We ran r2SCAN+rVV10 on a full inhibitor layer of chlorotrimethylsilane (bound by SiMe3Cl + H* → SiC3H9* + HCl) on amorphous Si3N4 surface with 4.3 NH2 nm⁻² and 4.3 NH nm⁻² (1.16 nm² cell, 2.6 molecules per nm²) (remark: one patch of a glass that a learned potential made; the full layer is unfavourable at 200 °C and 100 Pa; the slab has a lower form; this layer may not form) and found that its maximum opening diameter after the weakest-bound molecule is lost is 4.4 angstrom, its fraction of the surface shadowed by the molecules' van der Waals spheres is 0.77, its diameter of the largest opening between the molecules is 3.9 angstrom and its ⟨z_top⟩ of the adsorbed molecules relative to the surface is 3.5 angstrom.
When a full inhibitor layer of pivalic acid (bound by tBuCOOH + OH* → C5H9O2* + H2O) on amorphous SiO2 with 4.1 OH per nm² (1.45 nm² cell, 2.8 molecules per nm²) is calculated with r2SCAN+rVV10 (remark: one patch of a glass that a learned potential made; the slab has a lower form), the maximum opening diameter after the weakest-bound molecule is lost is 5.6 angstrom, the fraction of the surface shadowed by the molecules' van der Waals spheres is 0.78, the diameter of the largest opening between the molecules is 2.5 angstrom and the ⟨z_top⟩ of the adsorbed molecules relative to the surface is 3.9 angstrom.
When a full inhibitor layer of 1,3-dimethylimidazol-2-ylidene (bound by IMe → C5H7N2* + ½ H2) on bare Cu(111) slab (1.48 nm² cell, 3.4 molecules per nm²) is calculated with r2SCAN+rVV10, the maximum opening diameter after the weakest-bound molecule is lost is 2.2 angstrom, the fraction of the surface shadowed by the molecules' van der Waals spheres is 0.92, the diameter of the largest opening between the molecules is 1.2 angstrom and the ⟨z_top⟩ of the adsorbed molecules relative to the surface is 5.3 angstrom.
We ran r2SCAN+rVV10 on a full inhibitor layer of 1,2,4-triazole (bound by triazole → C2H2N3* + ½ H2) on TiN (100), bare (1.78 nm² cell, 5.6 molecules per nm²) and found that its maximum opening diameter after the weakest-bound molecule is lost is 1.8 angstrom, its fraction of the surface shadowed by the molecules' van der Waals spheres is 0.94, its diameter of the largest opening between the molecules is 1.1 angstrom and its ⟨z_top⟩ of the adsorbed molecules relative to the surface is 4.1 angstrom.
When a full inhibitor layer of benzenethiol (bound by PhSH → C6H5* + S* + ½ H2) on bare W(110) slab (1.48 nm² cell, 2.0 molecules per nm²) is calculated with r2SCAN+rVV10 (remark: the first product reacted further; this form may be reached only by further steps), the maximum opening diameter after the weakest-bound molecule is lost is 4.1 angstrom, the fraction of the surface shadowed by the molecules' van der Waals spheres is 0.86, the diameter of the largest opening between the molecules is 2.5 angstrom and the ⟨z_top⟩ of the adsorbed molecules relative to the surface is 2.9 angstrom.